Q: What does r2SCAN+rVV10 with HSE06 band edges give for Se on Zn's site in MgZnSe2 in P3m1 (in the growth that favours it most) (remark: further charges may be stable)?
A: The formation energy ΔE_f with the Fermi level at the center of the bandgap is 1.68 eV.